DFT results

amorphous InGaZnO4 cooled from the melt at 270 K/ps, Ga atom (with a share of the trapped electrons; neighbours O at 1.85, 1.98, 2.02 and 2.20 Å; nearest metal In at 2.74 Å; 1.72 Å from the defect) at an O vacancy (charge 0; the missing O was bonded to 1 In, 2 Ga and 1 Zn; nearest metals In at 1.2 Å, Ga at 1.7 Å, Ga at 2.3 Å, Zn at 2.6 Å and In at 3.6 Å); r²SCAN (remark: a learned potential made the glass); gain of s electrons in the atom's sphere (relative to the same atom without the defect): 0.08
gas-phase protolysis MoCp(CO)2(NO) + HCOOH → Mo(HCOO)(CO)2(NO) + CpH; ωB97M-V//ωB97X-D3(BJ) (remark: this method missed its lab check on activation energies); activation enthalpy at 298 K (from separated reactants, singlet path): 131.4 kJ/mol
hydroxylated m-HfO2(-111) slab with 2.3 singly coordinated and 2.3 bridge-bonded OH groups per nm² of surface, reacted Sn(NMe2)4 (turned into C8H25N4Sn (with H from the slab, on Hf and O)), coverage 0.76 per nm²; r²SCAN on r²SCAN+rVV10 geometries (remark: other products may be lower); shift of the vacuum level by the adsorbate (relative to the adsorbate-free surface): -0.99 eV
wurtzite Ga0.75Sc0.25N containing 2.08 at.% indium relative to total cations, stress-free, one quasi-random Ga35Sc12InN48 cell; DFT-LDA (remark: the same calculation in r2SCAN+rVV10 missed its lab check); optical permittivity perpendicular to c: 6.08; optical permittivity along c: 6.26
copper (space group Fm-3m), A step (close-packed, with a square microfacet) on the (111) surface, unreconstructed, one layer high, from the vicinal (112) surface with terraces 5.8 Å wide, for the Cu atom with 7 neighbours within 3.03 Å; GGA-PBEsol; outward displacement from the bulk site (normal to the vicinal surface): -0.13 Å; mean change in its bond lengths from the bulk: -1.9 %; centre of its occupied d states (relative to the Fermi level): -2.41 eV
RuAl(110) (clean surface), Mo atom (bonded to 5 Cl, and to Al of the surface) of intact adsorbed MoCl5, coverage 1.00 per nm²; r²SCAN ΔSCF on r²SCAN+rVV10 geometries (remark: not checked against measurements; at best metastable, as a reacted form is lower; about the mean of a spin-split line; may include a change of magnetic state; less sure for a transition metal in a compound); core-level Mo 3d5/2 binding-energy shift (relative to Mo bonded to 6 C in gaseous hexacarbonylmolybdenum, after adding the adsorbate-free surface's work function): -1.58 eV; final-state (screening) part of the Mo 3d5/2 shift (relative to Mo bonded to 6 C in gaseous hexacarbonylmolybdenum, after adding the adsorbate-free surface's work function): -3.12 eV
dissociation of adsorbed Mo(NH3)F into adsorbed Mo(NH3) and F on Mo/N-terminated β-Mo2N(001); harmonic transition-state theory on r²SCAN+rVV10//rev-vdW-DF2 (remark: the same calculation in rev-vdW-DF2 missed its lab check on barriers; a lower minimum than the products' lies just after the saddle); log10 of the backward rate constant in s⁻¹ (300 °C, per site at unit coverages): 8.9
amorphous indium gallium oxide with an atomic In:Ga ratio of 1:1, Ga atom (bonded to 4 O; 3.98 Å from the defect) at interstitial H (charge -1; as H on metal; nearest metals Ga at 1.6 Å, In at 1.9 Å, Ga at 2.7 Å, In at 2.9 Å and Ga at 3.0 Å); r²SCAN (remark: such values missed their lab check; a learned potential made the glass; usually not the lowest form at this charge); quadrupole coupling C_Q of ⁷¹Ga: 14.3 MHz; field-gradient asymmetry η: 0.81